* Cr3Pd7 (space group C2/m): r2SCAN+rVV10 (remark: not the ground state) theoretical bandgap 0.00 eV
* BaZn2 (110) surface (space group Imma), 8.4 Å film: PBEsol workfunction 2.70 eV
* P2S5 (space group C2/c), Ge atom occupying a P lattice site (GeP), 1 in 8: rVV10 (remark: doubtful) net spin magnetic moment per cell 0.365 μB, highest spin moment of any atom 0.136 μB
* hexagonal W2N3, nanosheet, 1 layer: HSE06+D3(BJ) theoretical bandgap 0.00 eV
* Co4Pd (space group R-3m): r2SCAN electronic DOS in a window of about ±0.2 eV centered on the Fermi energy 0.789 states/eV per atom, spin polarization near EF -63.97 %, highest spin moment of any atom 2.006 μB
* Ti3Ni3Ge2Si (10-10) surface (space group P-62m), 21.3 Å film: HSE06 theoretical bandgap 0.00 eV
* HfGe2 (space group P6222), (0001) surface, 7.0 Å film: HSEsol (remark: doubtful) electronic DOS in a window of about ±0.2 eV centered on the Fermi energy 0.508 states/eV per atom
* Ag2ClBr (space group I-42d): PBEsol volume 27.1 Å³/atom